According to r²SCAN, GeCSn6 [Cm, #8] has a crystallographic density Dx of 5.847 g/cm3, a mean distance to the closest neighbouring atom of 2.451 Å, an a-axis lattice constant of 14.29 Å, a cell length b of 4.290 Å, a lattice constant c of 7.485 Å and a conventional unit-cell parameter β of 99.51 deg.
According to AM05, Si3GeO8 [C2, #5] has an average volume per atom of 15.3 Å³/atom.
At the r2SCANh level, Hf4CP4 [I4/mmm, #139] (-2.4% biaxial strain in the (001) plane) (remark: doubtful: the step to a band edge, which was taken from another method's bands, may not hold here) shows a theoretical bandgap of 0.00 eV.
At the GGA-PBEsol level, NaAsF4 [Cmmm] shows an average volume per atom of 14.4 Å³/atom.
At the WC level, Sr3Nb2ZrO9 [P-3m1, #164] shows a ΔHf of -3.20 eV per atom.
At the GGA-PBEsol level, HgZn3S4 [P3m1] shows a crystallographic density Dx of 5.287 g/cm3, a mean distance to the closest neighbouring atom of 2.340 Å, an a-axis lattice constant of 3.859 Å, a lattice constant c of 12.79 Å and a ⟨dNN⟩ (Hg site, 4-fold coordination) of 2.498 Å.
According to GGA-PBE, SnZr2GeO8 [P-4m2, #115] has a direction-averaged hole mass mh (harmonic mean) of 1.521 m_0.
According to GGA-PBE, CdMgZn2Se4 [P-42m, #111] (+1.6% biaxial strain in the (110) plane) has an average volume per atom of 26.4 Å³/atom.